Computed values

| compound | system | theory | remark | result |
|---|---|---|---|---|
| TiN(111) ending in a complete oxygen layer at the would-be nitrogen sites, with every third O atom bonded to H | reaction O-H* + Ru(dmbd)(CO)3 → O-Ru(CO)3(dmbd·H)* (Ru(dmbd)(CO)3 = tricarbonyl(2,3-dimethylbutadiene)ruthenium), 0.93 nm² cell | optB88-vdW//r2SCAN+rVV10 | not checked against measurements | energy of the adsorbed products relative to the separated reactants -0.43 eV |
| amorphous SiO₂ with 4.1×10¹⁴ OH/cm² | reaction CoCp(CO)2 → Co(C5H5)(CO)* + CO (CoCp(CO)2 = dicarbonyl(cyclopentadienyl)cobalt) at a full inhibitor layer of acetic acid (bound by AcOH + OH* → C2H3O2* + H2O; 3.4 per nm²), 1.45 nm² cell | HSE06-D3(BJ)//r2SCAN+rVV10 | not checked against measurements; one patch of a glass that a learned potential made; the slab has a lower form | energy of the adsorbed products relative to the separated reactants 1.48 eV; ΔE_rxn (separated reactants → separated products) 1.64 eV |
| clean (110) surface of tungsten | reaction Mo(C6H6)2 → C12H11Mo* + H* (by C-H scission) at a full inhibitor layer of butanethiol (bound by BuSH → C4H9S* + ½ H2; 6.1 per nm²), less one molecule per cell,, 1.48 nm² cell | optB88-vdW//r2SCAN+rVV10 | not checked against measurements; a structure isn't fully relaxed; the inhibitors move aside, over an unknown barrier; the reference layer relaxed to a lower form | energy of the adsorbed products relative to the separated reactants 1.04 eV |
| amorphous HfO₂ with 6.7×10¹⁴ OH/cm² | reaction Hf(NMe2)4 → HfC8H24N4(H)* (in which the surface's O-H bond parts, with what it took from the surface in brackets; Hf(NMe2)4 = tetrakis(dimethylamido)hafnium) at a full inhibitor layer of imidazole (bound by imidazole + OH* → C3H3N2* + H2O; 3.3 per nm²), less one molecule per cell,, 1.19 nm² cell | r2SCAN+rVV10 | not checked against measurements; one patch of a glass that a learned potential made | energy of the adsorbed products relative to the separated reactants -2.14 eV |
| clean (0001) surface of ruthenium | reaction TiBr4 → TiBr3* + Br* at a full inhibitor layer of aniline (bound by aniline → C6H6N* + ½ H2; 1.9 per nm²), 1.57 nm² cell | rev-vdW-DF2//r2SCAN+rVV10 | not checked against measurements | energy of the adsorbed products relative to the separated reactants -3.53 eV |